Simulation summary

When Y5Pb3 in P6_3/mcm is calculated with r2SCAN (remark: the magnetic order is undecided), the magnetic moment is 0.05 μB/atom.

We ran HSE06 on Zn2Mn3O8 in P63mc (remark: the magnetic order is undecided) and found that its magnetic moment is 0.69 μB/atom.

When VMo31O48 in R3 is calculated with r2SCAN+U, the magnetic moment is 0.01 μB/atom.

When rutile GeO2 in P42/mnm is calculated with LDA, the magnetic moment is 0.00 μB/atom.

We ran r2SCAN+rVV10 on Ag3ZnF6 in P21/c and found that its magnetic moment is 0.00 μB/atom.

When half-Heusler DyPtBi is calculated with revTPSS (remark: 4f moments left out), the magnetic moment is 0.00 μB/atom.

We ran r2SCAN+rVV10 on Sb2O2(SeO3) in Aem2 and found that its magnetic moment is 0.00 μB/atom.

We ran r2SCAN on Li3Pd3Be2 in P-62m and found that its magnetic moment is 0.00 μB/atom.

We ran r2SCAN on MgAl2S4 in Fd-3m and found that its magnetic moment is 0.00 μB/atom.

We ran r2SCAN on Hf2GaSb3 in P-4m2 and found that its magnetic moment is 0.00 μB/atom.

We ran HSE06 on Ta12MoO33 in C2 and found that its magnetic moment is 0.00 μB/atom.

When As2TeSe2 in P2_1/m is calculated with optB86b-vdW, the magnetic moment is 0.00 μB/atom.

We ran r2SCAN on Li4Cu3Ni3Te2O16 in R32 (remark: the magnetic order is undecided) and found that its magnetic moment is 0.25 μB/atom.

We ran r2SCAN on Bi7Ru16VO48 in P-31m and found that its magnetic moment is 0.00 μB/atom.

When CuAlTeSe in Cc is calculated with r2SCAN+rVV10, the magnetic moment is 0.00 μB/atom.

When ScInO3 in R-3 is calculated with r2SCANh, the magnetic moment is 0.00 μB/atom.